We ran PET-OMAD-S (machine-learned potential) on Cu2AgVTe4 [P-42m] (remark: doubtful: the cell and its end members may not have kept one structure) and found that its enthalpy of mixing ΔH_mix from the P-43m end members Cu3VTe4 and Ag3VTe4 is -2.334 meV/atom.